| formula | symmetry | case | method | work function [eV] |
|---|---|---|---|---|
| SrAu3Al2(101) slab | Pnma, No. 62 | outermost layer 2 Au, subsurface Sr and 2 Al | DFT (r2SCAN) | 3.08 |
| YbNi4Cd(100) slab | F-43m, No. 216 | outermost layer half a plane of Yb, subsurface 2 Ni | DFT (r2SCAN) | 3.11 |
| hexagonal MgB2(10-10) slab | - | outermost layer Mg, subsurface B | DFT (r2SCAN) | 3.77 |
| TbAg2Si2(112) slab | I4/mmm, No. 139 | outermost layer Si, subsurface TbAg2 | DFT (r2SCAN) | 4.36 |
| Ti3AlC2 | P63/mmc | (10-10) surface, ending in TiAl over TiC | DFT (r2SCAN) | 4.00 |
| Zr6CoAl2(0001) slab | P-62m, No. 189 | outermost layer Zr3Co, subsurface Zr3Al2 | DFT (r2SCAN) | 3.28 |
| Y3Zn4Ga4 | Immm | (001) surface, ending in Ga over 2 Zn | DFT (r2SCAN) | 4.45 |
| BaPdSi3 | I4mm | (001) surface, ending in half a plane of Ba over Pd | DFT (r2SCAN) | 1.55 |